DFT results

(101) face of α-cristobalite (SiO2) bearing 4.9 single silanols (≡Si–OH) per square nanometre, reaction O-SiMeCl2* + NH3 → O-SiMeCl(NH2)* + HCl (co-reactant's ligand exchange; following O-H* + SiMeCl3 → O-SiMeCl2* + HCl; the grafted Si is bonded to one O of the surface), cell area 1.63 nm²
functional: rev-vdW-DF2//r²SCAN+rVV10
remark: r2SCAN+rVV10 missed its lab check on barriers
E(TS) − E(adsorbed reactants): 0.70 eV
barrier height measured from the separated reactants: -0.04 eV
reverse activation barrier from an intermediate: 0.44 eV
effective activation barrier E_eff (maximum height of any state above any preceding state, desorption included): 0.88 eV